DFT results

formula  symmetry  case  functional  remark  result
InGa2Al2N5  R3m  -1.6% isotropic strain within the (11-20) plane  PBEsol  -  harmonic average of the effective mass of holes over crystal directions 0.647 m_0; strain energy per atom 7.466 meV/atom; average in-plane normal stress (+ tensile, − compressive) -6.257 GPa
hexagonal close-packed rhenium  -  +3% biaxial strain in (11-20), no Poisson relaxation  EAM (force field)  without LO-TO splitting  highest phonon wavenumber at q = 0 (without LO–TO splitting) 226 cm^-1
BaPbTi2O6  Fm-3m  -  PET-OMAD-S+D3(BJ) (machine-learned potential)  -  cell volume per atom 12.1 Å³ per atom
CuPt-ordered In2PAs  R3m  -  LDA  -  bulk modulus B0 64 GPa
MoGeHf  I4mm  -  PBEsol  -  density ρ 11.39 g/cm3; average nearest-neighbor distance ⟨dNN⟩ 2.749 angstrom; a-axis length 3.380 angstrom; unit cell dimension c 8.858 angstrom; average distance from the Hf site to its 10 nearest neighbors 2.861 angstrom
Cd3Mg3S5Se  P3m1  -  r²SCAN  -  electron effective mass m* 0.22 m_0
Mg2ZnPAs  P3m1  -  LDA  -  cell volume per atom 18.6 Å³ per atom
BaY2Zr  P-6m2  -  PBE  doubtful  mean Fermi speed 2.400 10⁵ m/s
fluorite-type PtSn2  Fm-3m  -  PBE  -  density of states within about 0.2 eV of the Fermi energy 0.361 states/eV per atom; arithmetic mean of the Voigt and Reuss shear moduli 24.58 GPa; Young's modulus E in the Hill approximation 67.71 GPa; C11 132.7 GPa; C12 71.63 GPa; C44 21.26 GPa
InBAl2As4  Pm  -  PBEsol  -  calculated Eg 0.51 eV
Sr2ZrTiO6  P4/mmm  -  AM05  -  calculated Eg 2.31 eV
La2TiFeO6  P4/mmm  -  r2SCAN+rVV10  doubtful: it includes the strain energy of another functional's geometry  ΔEf -3.23 eV/atom